According to DFT (PBEsol), TaAl3 (I4/mmm) (D022 structure, in uniaxial strain normal to (001), lateral lattice held) (remark: not checked against measurements; in r2SCAN an instability sets in before the peak) has an ideal strength under uniaxial strain (first maximum of the true stress) of 31.0 GPa and an ε_eng at peak tensile stress of 24 %.